{"formula": "TiHf₅CN₅", "sg": "Pm, no. 6", "case": "neutral vacant N site (Va_{N}) (site 3 of 5), relative to the pure elements, supercell of 24 atoms", "xc": "GGA-PBEsol", "formation energy E_f [eV]": 3.20}
{"formula": "calciotantite (Ta₄CaO₁₁)", "case": "Hf-on-Ta substitution (Hf_{Ta}) (site 2 of 2), site fraction 1/8", "xc": "DFT-LDA", "remark": "doubtful: it includes the strain energy of another functional's geometry", "substitution energy [eV]": 1.20}
{"formula": "CrAl12", "sg": "Im-3", "case": "(001) surface, 11.2 Å film", "xc": "DFT-LDA", "average DOS within approximately ±0.2 eV of the Fermi level [states/eV per atom]": 0.470}
{"formula": "In₂IrO₆ (001) surface", "sg": "P4₂/mnm, no. 136", "case": "t_film = 19.7 Å", "xc": "HSE", "highest spin magnetic moment among all atomic sites [μB]": 1.368}